DFT results

compound & space group & system & method & remark & result \\
\hline
ordered MgGa0.5Al0.5InO4 & Cm, No. 8 & - & r²SCAN & - & average electron effective mass 0.28 mₑ \\
FeAu4 & - & (101)-oriented slab, approximately 8 Å thick, {551} in cubic notation, with mercury replacing the outermost gold & r²SCAN & - & workfunction 4.56 eV \\
CaTiGe2O7 & C2, No. 5 & point defect P_O (site 2 of 4), 1/21 substitution & HSE & doubtful: it includes the strain energy of another functional's geometry & substitution energy 6.02 eV \\
YInI6 & C2 & sheet, 1 layer & HSE06+D3 & - & electron affinity χ 4.40 eV \\
Co2Pt & Pnma, No. 62 & neutral point defect V_Co (site 2 of 2), 24-atom simulation cell, Co-rich chemical potentials & GGA-PBEsol & - & E_form 1.68 eV \\
Cs2CuMnI2Cl4 & Fmmm, No. 69 & - & GGA-PBEsol & - & heat of formation -1.22 eV per atom \\
Ni2AuGa & - & (100)-oriented slab, about 9 Å thick, orientation given in the ordered crystal's axes, with platinum in place of the outermost nickel & r²SCAN & - & workfunction 4.86 eV \\
CaAuF4 & I4/mcm, No. 140 & - & MVS & doubtful: the average over energy may be far from the value at the Fermi level itself, and can even change the other way & DOS within ~0.4 eV of E_F 0.435 states/eV per atom \\
TiPt2CuAl2 & P2/m, No. 10 & (110)-oriented surface, 3.8 Å thick & GGA-PBEsol & - & computed bandgap 0.00 eV \\
CaAuZnGa2 & Imm2 & neutral Au-on-Ga antisite (4-fold site), 25-atom cell & GGA-PBEsol & - & DOS within ~0.4 eV of E_F 0.398 states/eV per atom \\
BaZn2Si2O7 & Cmcm, No. 63 & point defect Ge_Si, 1/4 substitution & HSE & - & computed largest spacing between adjacent energy levels near the Fermi level 5.048 eV; computed HOMO-LUMO gap 5.048 eV \\
CaGa4O7 & C2/c & Ru substituting for Ga (site 2 of 2), 1 in 16 & r2SCAN+rVV10 & doubtful: differences from other cells or methods may come from unequal k-meshes, smearings or other settings & maximum atom-resolved spin moment 0.600 Bohr magnetons \\
BaPtCu & P-6m2, No. 187 & - & optB88-vdW & - & DOS within ~0.4 eV of E_F 0.443 states/eV per atom \\
FrAgSnCl2F4 & C2, No. 5 & - & PET-MAD-S 1.6+D3(BJ) (machine-learned potential) & - & transverse elastic wave velocity in the polycrystal 1.040 km/s; θ_D from the mean sound velocity 120.2 K \\
FeCo2Ni5 & Cmmm & - & LDA & doubtful: it includes the strain energy of another functional's geometry & enthalpy of mixing ΔH_mix from the Cmmm end members Co3Ni5 and Fe3Ni5 5.122 meV atom⁻¹ \\
HfCo2Al5 & I4/mmm & Au substituting for Co, 1 in 8 & r2SCAN+rVV10 & - & DOS within ~0.4 eV of E_F 0.377 states/eV per atom \\